With B2GP-PLYP-D3(BJ)//ωB97X-D3(BJ), we obtain for the gas-phase dissociation IrCp(CO)(NMe3) → IrCp(NMe3) + CO (remark: not checked against measurements) a 0 K bond dissociation energy of 3.19 eV. Calculations on an In atom (with a share of the trapped electrons; neighbours O at 2.17, 2.19, 2.23 and 2.28 Å; nearest metal Zn at 2.66 Å; 1.89 Å from the defect) at an O vacancy (charge 0; the missing O was bonded to 1 In, 1 Ga and 2 Zn; nearest metals Zn at 1.6 Å, In at 1.9 Å, Zn at 2.3 Å, Ga at 2.5 Å and Zn at 3.2 Å) in amorphous In-Ga-Zn oxide (In:Ga:Zn = 1:1:2) with r²SCAN ΔSCF (remark: not checked against measurements; a learned potential made the glass; it may ionize in a larger cell; includes a lasting rearrangement of the glass) yield an indium 3d core-level binding energy minus its mean value in the film without defects of -0.55 eV. With r²SCAN+rVV10, we obtain for atomic H adsorbed on bare amorphous HfO2 (coverage 0.84 per nm²) (remark: one small patch, and a learned potential made the glass) an adsorbate charge state from Bader charge analysis (net charge, electron gain negative) of 0.60 e, a ΔE$_{vac}$ on adsorption of -0.31 eV and an absolute value of the Hirshfeld magnetic moment on the adsorbate of 0.00 Bohr magnetons. Calculations on an individual Si atom on the (111) surface of Al with RPBE (remark: the same calculation in r2SCAN+rVV10 missed its lab check on barriers) yield a lowest hopping diffusion barrier of 0.055 eV. With ωB97M-V//r²SCAN+rVV10, we obtain for the reaction aniline → C6H6N(CH3)* + H* (in which the surface's O-C bond parts, with what it took from the surface in brackets) on (101) face of α-cristobalite (SiO$_2$) bearing 4.9 OCH$_3$ groups per square nanometer (in-plane cell area 1.63 nm²) (remark: r2SCAN+rVV10 missed its lab check on barriers) an E$_a$ from the adsorbed state of 3.13 eV and a transition-state energy referenced to the reactants at infinite separation of 2.48 eV. With r²SCAN+rVV10, we obtain for the reaction [C4H9S]* + AlCl3 → Cl* + [C4H9S]AlCl2 at a full inhibitor layer of butanethiol (bound by BuSH → C4H9S* + ½ H2; 5.7 per nm²) on bare Ru(0001) surface (in-plane cell area 1.57 nm²) a q$_B$(reacting Ru, TS) from Bader charge analysis of 0.08 e, a q$_B$(reacting S, TS) from Bader charge analysis of -0.44 e, a q$_B$(reacting Al, TS) from Bader charge analysis of 2.42 e and a q$_B$(reacting Cl, TS) from Bader charge analysis of -0.76 e. Calculations on the gas-phase reaction TaF4(OEt) → TaF3(OEt) + F with a collision-limit estimate on ωB97M-V//PBE0-D3(BJ) (remark: not checked against measurements) yield a common logarithm of an upper bound on the high-pressure-limit rate constant in s⁻¹ at 200 °C of -46.9, a common logarithm of an upper bound on the high-pressure-limit rate constant in s⁻¹ at 300 °C of -35.7 and a common logarithm of an upper bound on the high-pressure-limit rate constant in s⁻¹ at 400 °C of -27.8. With DFT-PBEsol, we obtain for the band of the symmetric N-H stretch of hydrogen-bonded NH2 bonded to Si (one mode per cell) at the reacting site before the step N-MoF5* + NH3 → N-MoF4(NH2)* + HF (earlier: MoF6 binds at N-H and loses F as HF; one surface proton had also moved) on β-Si$_3$N$_4$(0001) covered with NH$_2$ (6.0 nm⁻²) and NH (6.0 nm⁻²) (1.5 nm² per periodic cell) (remark: not checked against measurements; rough, from few k-points) an integrated IR absorption intensity per cell, summed over both in-plane polarisations of 330 km/mol. Calculations on the gas-phase dissociative electron attachment e⁻ + RuMeCl2 → RuCl2⁻ + CH3 with B2GP-PLYP-D3(BJ)//ωB97X-D3(BJ) (remark: not checked against measurements) yield a thermodynamic energy threshold E$_{thr}$ at 0 K of -0.78 eV. Calculations on tricarbonyl(trimethylenemethane)ruthenium adsorbed on a full inhibitor layer of 2,2,6,6-tetramethyl-3,5-heptanedione (enol) (bound by Hthd → C11H19O2* + ½ H2; 1.3 per nm²) on bare Cu(111) surface (in-plane cell area 1.48 nm²) with r²SCAN+rVV10 (remark: the inhibitors move aside, over an unknown barrier) yield a closest approach of the molecule's C to any surface Cu atom of 2.11 Å, a h(Ru) of the precursor above the uppermost heavy atom of the unperturbed layer of -2.8 Å and an adsorbate net charge from Bader analysis of -0.75 e. With DFT-r2SCAN, we obtain for a Ga atom (bonded to 4 O at 1.77 to 1.87 Å) in amorphous Ga-Zn mixed oxide with a molar Ga-to-Zn ratio of 5:1 (non-defective cell, melt-quench realization 1) (remark: such values missed their lab check; a learned potential made the glass) a ⁷¹Ga quadrupole coupling C_Q (eQV_zz/h) of -18.2 MHz and a quadrupolar asymmetry of 0.52. Calculations on the reaction O-H* + AlMe3 → O-AlMe2* + CH4 (AlMe3 = trimethylaluminium) at a full inhibitor layer of acetic acid (bound by AcOH + OH* → C2H3O2* + H2O; 5.4 per nm²) on amorphous Al2O3 with 7.2 OH per nm² (1.11 nm² cell, gas at 10 Pa) with transition-state theory on r²SCAN+rVV10 (remark: not checked against measurements; from a constrained structure, not a true saddle; one patch of a glass that a learned potential made; the reference layer relaxed to a lower form; the slab has a lower form; with estimated vibrations) yield a common logarithm of the net per-site reaction rate in s⁻¹ at 150 °C, competition from other reactions ignored of -2.4, a common logarithm of the net per-site reaction rate in s⁻¹ at 250 °C, competition from other reactions ignored of -1.4 and a common logarithm of the net per-site reaction rate in s⁻¹ at 350 °C, competition from other reactions ignored of -1.4. With transition-state theory on PBE0-D3(BJ), we obtain for the gas-phase reaction GaMe2(nPr) → GaHMe2 + propene (remark: not checked against measurements) a base-10 logarithm of the high-pressure limiting rate constant (in s⁻¹) at 200 °C of -2.6, a base-10 logarithm of the high-pressure limiting rate constant (in s⁻¹) at 300 °C of 0.1 and a base-10 logarithm of the high-pressure limiting rate constant (in s⁻¹) at 400 °C of 2.1. With DFT-r2SCAN, we obtain for polar orthorhombic (Pca21) ZrO$_2$ with Ge on 6.25% of the cation sites (-2% biaxially strained (111) film, disorder represented by a single Zr$_{30}$Ge$_2$O$_{64}$ SQS, concerted polarization flip, polar and spacer layers exchanging roles) (remark: not checked against measurements; probably an upper bound) a switching barrier E$_b$ of 3.9 meV per formula unit. Calculations on the reaction Ru(EtCp)2 → C14H17Ru* + H* (by C-H scission; Ru(EtCp)2 = bis(ethylcyclopentadienyl)ruthenium) at a full inhibitor layer of (dimethylamino)trimethylsilane (bound by SiMe3(NMe2) → SiC5H14N* + ½ H2; 2.0 per nm²), less one molecule per cell, on bare Co(0001) surface (in-plane cell area 1.47 nm²) with optB88-vdW//r²SCAN+rVV10 (remark: not checked against measurements) yield an energy of the adsorbed products relative to the separated reactants of -1.10 eV. Calculations on W_6 on clean TaC(100) (lowest-lying isomer found, unreacted with the support) with r²SCAN+rVV10 (remark: this method missed its lab check; a larger cell may hold a lower, longer shape) yield an energy per atom to break the cluster up completely into isolated adatoms on the surface of 2.17 eV, an excess energy per atom relative to the bulk metal of 1.90 eV, a cluster binding energy per atom with respect to atoms in vacuum (> 0 if bound) of 6.46 eV, a fragmentation energy, N → 4 + 2 atoms, both fragments adsorbed of 2.41 eV and a fragmentation energy, N → 3 + 3 atoms, both fragments adsorbed of 3.89 eV. With r²SCAN-D4//ωB97X-D3(BJ), we obtain for the gas-phase ion-pair formation e⁻ + SnCl3(dmae) → SnCl2(dmae)⁺ + Cl⁻ + e⁻ (dmae: 2-dimethylaminoethoxo) (remark: not checked against measurements) a thermodynamic energy threshold E$_{thr}$ at 0 K of 6.56 eV. Calculations on a Ga atom (bonded to 5 O; 3.78 Å from the defect) at an O vacancy holding two H (charge +2; as one H on metal and a hydroxyl; the missing O was bonded to 4 Ga; nearest metals Ga at 1.8 Å, Ga at 2.0 Å, Ga at 2.2 Å, Ga at 2.2 Å and Ga at 3.3 Å) in amorphous In-Ga mixed oxide with a molar In-to-Ga ratio of 1:2 with DFT-r2SCAN (remark: such values missed their lab check; a learned potential made the glass) yield a ⁷¹Ga quadrupole coupling C_Q (eQV_zz/h) of -13.2 MHz and a quadrupolar asymmetry of 0.71. Calculations on the gas-phase reaction HfCl4 + Si(CH3)(OSiH3)3 → Hf(CH3)Cl3 + SiCl(OSiH3)3 (second reactant: a molecular model of a methyl; surface modeled: a low-k organosilicate) with PBE0-D3(BJ)//ωB97X-D3(BJ) (remark: not checked against measurements; another of the model's groups binds in the highest saddle, which may lie too low) yield an activation enthalpy at 298 K relative to the separated reactants on the singlet surface of 123.6 kJ mol⁻¹. With transition-state theory on ωB97M-V//r²SCAN+rVV10, we obtain for bis(ethylcyclopentadienyl)ruthenium adsorbed on a-Ta$_2$O$_5$ slab with 4.7 surface OH per nm² (in-plane cell area 1.27 nm²) (remark: not checked against measurements; one patch of a glass that a learned potential made; the slab has a lower form) a molecular desorption activation energy from the local Arrhenius slope at 250 °C of 1.36 eV, a log10[k$_{des}$,mol (s⁻¹)] at 150 °C of 1.5, a log10[k$_{des}$,mol (s⁻¹)] at 250 °C of 4.6, a log10[k$_{des}$,mol (s⁻¹)] at 350 °C of 6.7 and a log10[k$_{des}$,mol (s⁻¹)] at 450 °C of 8.2. Calculations on a missing Sn atom (V$_\text{Sn}$) in rutile tin dioxide (P4$_2$/mnm) (charge -3, spin 1/2, about C1 symmetry, nucleus: Sn with 6 O at 1.93 to 2.12 Å, 2.1 Å from the atom with the most spin) with DFT-HSE06 (remark: the isotropic part lacks core polarization) yield a Fermi contact term of the ¹¹⁹Sn hyperfine interaction of 155 MHz and an anisotropic ¹¹⁹Sn hyperfine coupling constant b (A∥ = a + 2b) of 6.06 MHz. With RPBE on r²SCAN geometries, we obtain for vacancy-mediated Sn diffusion in ruthenium aluminide (Pm$\bar{3}$m) (occupying the Ru lattice site, associated with a missing Ru atom) (remark: not checked against measurements; an upper bound; activation energies built on it missed their lab check) a 3D migration barrier of 2.27 eV and a highest saddle-point energy for solute jumps, relative to the most stable solute–vacancy pair of 2.07 eV. With r²SCAN-D4//PBE0-D3(BJ), we obtain for the gas-phase reaction MoCpMe(CO)3 → MoMe(CO)3 + Cp (remark: not checked against measurements) a reaction enthalpy for bond cleavage at 298 K of 375.0 kJ mol⁻¹. With PBEsol on rescaled r²SCAN geometries, we obtain for a substrate-free layer, 0.18 nm thick, parallel to the (010) plane of dinickel silicide (Pnma) (1 monolayer, 300 K, transport along [100]) (remark: not checked against measurements) a ballistic conductance per unit width at E − E$_F$ = -0.2 eV of 3.26 G₀/nm, a ballistic conductance per unit width at E − E$_F$ = -0.1 eV of 3.18 G₀/nm, a ballistic conductance per unit width at E − E$_F$ = +0.1 eV of 3.34 G₀/nm and a ballistic conductance per unit width at E − E$_F$ = +0.2 eV of 3.73 G₀/nm. Calculations on an interstitial Al atom (Al$_\text{i}$) in trigonal tellurium with DD-RSH-CAM (remark: an unsure finite-size correction; a lower state may be missing; spin-orbit coupling matters here, and is left out; this method missed its lab check) yield a (+1/0) level relative to the valence band maximum of 0.35 eV and a (+1/0) level's depth below the conduction band minimum of 0.10 eV. Calculations on an O atom (bonded to 2 In and 2 Zn; 2.76 Å from the defect) at interstitial H (charge -1; as a hydroxyl; nearest metals In at 2.6 Å, Zn at 2.6 Å, In at 2.6 Å, In at 2.6 Å and Zn at 2.7 Å) in amorphous indium gallium zinc oxide with an atomic ratio of In:Ga:Zn = 2:1:1 with DFT-r2SCAN (remark: such values missed their lab check; a learned potential made the glass; it may ionize in a larger cell; metals trap two of the electrons, and in HSE06 such forms are almost never as stable as charge +1; the sign means little, as η is near 1) yield a NQCC C_Q for ¹⁷O of -1.95 MHz and a quadrupolar asymmetry of 0.98. With ωB97M-V//ωB97X-D3(BJ), we obtain for the gas-phase ion-pair formation e⁻ + AlCl(NEtMe) → AlCl⁻ + NEtMe⁺ (rearranged) + e⁻ (remark: not checked against measurements) a thermodynamic energy threshold E$_{thr}$ at 0 K of 6.84 eV. With harmonic transition-state theory on rev-vdW-DF2, we obtain for scission of surface-bound CCCCC into surface-bound CCCC and a carbon adatom on Rh(111) (remark: this method missed its lab check on barriers) a log10(k$_f$/s⁻¹) at 200 °C of 0.9, a log10(k$_f$/s⁻¹) at 300 °C of 2.9, a log10(k$_f$/s⁻¹) at 400 °C of 4.4 and a log10 of the reverse reaction rate per site in s⁻¹ at unit coverages and 300 °C of 1.2. With transition-state theory on r²SCAN+rVV10, we obtain for bis(ethylcyclopentadienyl)ruthenium adsorbed on a full inhibitor layer of pyridine (bound by pyridine → C5H4N* + ½ H2; 4.7 per nm²), less one molecule per cell, on bare W(110) surface (1.48 nm² periodic slab, gas held at 10 Pa) (remark: not checked against measurements; with estimated vibrations) a log10 of the equilibrium fractional coverage of the molecular (non-dissociated) precursor state at 250 °C, ignoring its reactions of -2.7. Calculations on Ta((CH$_3$)$_3$CN)(NH)* dissociation to Ta(NH)* + (CH$_3$)$_3$CN* on ε-TaN(10$\bar{1}$1) (N-terminated) with harmonic transition-state theory on rev-vdW-DF2 (remark: this method missed its lab check on barriers; the saddle has no imaginary mode on a rigid slab) yield a log10(k$_f$/s⁻¹) at 200 °C of -1.4, a log10(k$_f$/s⁻¹) at 300 °C of 1.0, a log10(k$_f$/s⁻¹) at 400 °C of 2.7 and a log10 of the reverse reaction rate per site in s⁻¹ at unit coverages and 300 °C of 0.3. Calculations on an isolated neutral Ti–Se atom pair (lowest state identified, negative values mean the selenium end is negative) with scalar-relativistic r²SCAN yield a μ(R = 1.2 Å) of 0.98 D, a μ(R = 1.3 Å) of -0.27 D, a μ(R = 1.4 Å) of -1.19 D, a μ(R = 1.5 Å) of -2.13 D, a μ(R = 1.6 Å) of -2.77 D and a μ(R = 1.8 Å) of -3.71 D. Calculations on Si3Ge (P-4m2) with Ga on 12.5% of the Ge sites (1.5×10²¹ cm⁻³) (ordered alloy, periodic array of neutral dopants, at the undoped r2SCAN lattice, no spin-orbit coupling) with HSE06 on r²SCAN geometries (remark: not checked against measurements) yield an rms hole–defect scattering matrix element of the dopant multiplied by supercell volume Ω, for q = 0.81 Å⁻¹ at 0.34 eV from the valence band maximum of 91 eV Å³.